Computed values

CsK2Sb in Fm-3m was studied in HSEsol, where its calculated direct gap Eg,dir equals 1.434 eV. In experiments on it, the band gap is 1.0 eV (cubic, p-type photocathode).

Within PBEsol, a neutral Ti-on-Fe antisite (site 2 of 3) in Ti4Fe3Pd in P4/mmm (32-atom cell, from the pure elements) is found to have a defect formation enthalpy ΔHf of 0.85 eV.

A neutral magnesium monovacancy (site 3 of 3) in Ca6Mg5Al in C2/m (24-atom cell, from the pure elements) was studied in PET-OMAD-S (machine-learned potential), where its defect formation enthalpy ΔHf equals 0.52 eV.

Within HSE06, Al5GaP2As4 in C2 is found to have a V/N of 17.5 Å3/atom.

a (11-20)-oriented LaRuCo2 surface in R3m (4.1 Å film) was studied in r²SCAN+rVV10, where its work function Φ equals 3.81 eV.

Within HISS, a (110)-oriented LuZn2 surface in Imma (9.1 Å film) is found to have a work function Φ of 3.48 eV.

Within MS-PBEl, a (010)-oriented Ti3Mo2Pt surface in Cmmm (19.9 Å film) is found to have an average DOS within approximately ±0.2 eV of the Fermi level of 0.975 states/eV per atom.

Germanium at the indium position (site 2 of 2) in ordered In0.5Ga0.5Sb in R3m (1 in 8) was studied in MACE-MPA-0 (machine-learned potential), where its ΔE_sub equals 0.72 eV.

Within vdW-DF2, SnSiAs2S2 in P1 is found to have a calculated band gap of 0.40 eV.

Within HSE06, a (11-20)-oriented TlCdInBr6 surface in P312 (14.0 Å film) is found to have a surface energy per unit area of 0.08 J/m2.

Within r²SCAN, a (100)-oriented Ag2Zn3Ga2 surface in C2/m (8.6 Å film) is found to have a work function Φ of 4.33 eV.

Pt2PdGe in Fmmm was studied in LDA, where its average DOS within approximately ±0.4 eV of the Fermi level equals 0.366 states/eV per atom.

a (010)-oriented AgCu2AuSn2 surface in Cmcm (6.3 Å film) was studied in r²SCAN+SOC, where its work function Φ equals 4.26 eV.

Rh3Cu4 in I4/mmm was studied in PBEsol, where its average DOS within approximately ±0.4 eV of the Fermi level equals 0.996 states/eV per atom, its isotropic shear modulus μ (Hill approximation) equals 80.77 GPa, its VRH Young's modulus equals 214.8 GPa, its elastic stiffness c11 equals 313.4 GPa, its elastic stiffness c12 equals 153.0 GPa and its elastic stiffness c13 equals 186.8 GPa.

Within MACE-MPA-0 (machine-learned potential), neutral antisite zinc on the titanium sublattice (site 2 of 5) in Ti12ZnGa3 in P4/mmm (32-atom cell, from the pure elements) is found to have a defect formation enthalpy ΔHf of 0.06 eV.

LaY3Au4Ge4 in C2/m was studied in HSE06 (remark: doubtful: it includes the strain energy of another functional's geometry), where its mixing energy relative to LaAuGe and YAuGe in the P63/mmc structure equals 2.090 meV atom⁻¹.

Y3Sc2InN6 in Cmmm was studied in r²SCAN, where its calculated direct gap Eg,dir equals 0.963 eV.

a (001)-oriented Au2Ag3 surface in C2/m (13.6 Å film) was studied in vdW-DF-cx, where its average DOS within approximately ±0.2 eV of the Fermi level equals 0.258 states/eV per atom.

MnPdO4 in C2/m was studied in rVV10 (remark: not the ground state), where its maximum atom-resolved spin moment equals 2.588 Bohr magnetons.

Within rev-vdW-DF2, a nanosheet of MoVSe4 in Pm (2 layers) is found to have an average DOS within approximately ±0.2 eV of the Fermi level of 0.637 states/eV per atom.

Within PBEsol, neutral interstitial hydrogen in NaYO2 in C2/c (32-atom cell) is found to have a total magnetization of the cell of 1 Bohr magnetons and a maximum atom-resolved spin moment of 0.084 Bohr magnetons.

Ti2Ni3Cu3 in R32 was studied in PBEsol, where its average DOS within approximately ±0.4 eV of the Fermi level equals 0.463 states/eV per atom.

The (101) surface of WCo3Al2 in P4/mmm (10.5 Å film) was studied in optB88-vdW, where its work function Φ equals 4.19 eV.

Within PBEsol, a (11-20)-oriented Zr2GaN surface in R3m (6.4 Å film) is found to have an average DOS within approximately ±0.2 eV of the Fermi level of 0.697 states/eV per atom.

Within PET-OMat-S (machine-learned potential), PdNi2P in Cmcm is found to have a V/N of 12.1 Å3/atom.

Within r²SCAN+SOC, InPd4Bi3 in Imm2 (remark: doubtful: it includes the strain energy of another functional's geometry) is found to have a formation energy from the elements of -0.30 eV per atom.

Within PBEsol, Zr4Zn3Al in P4/mmm is found to have an average DOS within approximately ±0.2 eV of the Fermi level of 0.727 states/eV per atom, an isotropic shear modulus μ (Hill approximation) of 44.13 GPa, a VRH Young's modulus of 117.0 GPa, an elastic stiffness c11 of 138.3 GPa, an elastic stiffness c12 of 89.86 GPa and an elastic stiffness c13 of 102.8 GPa.

The (10-10) surface of Ca3Au2AgIn3 in P-62m (6.8 Å film) was studied in PBEsol, where its surface energy per unit area equals 0.97 J/m2.

Within optPBE-vdW, substitutional arsenic in hcp Ru (1 in 36) (remark: doubtful: it includes the strain energy of another functional's geometry) is found to have a ΔE_sub of 0.97 eV.

Within r²SCAN+D3(BJ), AsSb3P2 in Cm is found to have a formation energy from the elements of 0.08 eV per atom.

Within r²SCAN+D3(BJ), neutral interstitial oxygen in Hf3SnSe8 in P2/m (24-atom cell, from the pure elements) is found to have a defect formation enthalpy ΔHf of -1.72 eV.

a (110)-oriented wurtzite-derived Mg2SbN3 surface (15.4 Å film) was studied in HISS+SOC, where its conduction band minimum below the vacuum level equals 3.52 eV.